Computed values

| Crystal | Symmetry | Case | Theory | Result |
|---|---|---|---|---|
| AgHgPS4 | Pc | holes | r2SCAN with spin–orbit coupling | Seebeck coefficient at 300 K and a carrier concentration of 1e+18 cm⁻³ 502 μV/K; Seebeck coefficient at 300 K and a carrier concentration of 1e+19 cm⁻³ 307 μV/K; Seebeck coefficient at 300 K and a carrier concentration of 1e+20 cm⁻³ 142 μV/K; Seebeck coefficient at 300 K and a carrier concentration of 1e+21 cm⁻³ 47 μV/K |
| ordered CdTe0.25Se0.75 | R3m, rhombohedral | electron transport | HSE06 with spin–orbit coupling | Seebeck coefficient at 300 K and a carrier concentration of 1e+18 cm⁻³ -213 μV/K; Seebeck coefficient at 300 K and a carrier concentration of 1e+19 cm⁻³ -72 μV/K |